PBEsol run on CoPd2 in C2/m, (001) surface, 17.8 Å film finished: work function Φ = 4.89 eV
HSE06 run on Sr2Cu2ZnO2Se2 in I4/mmm, (100) surface, 6.0 Å film finished: ionization potential (IP) = 4.05 eV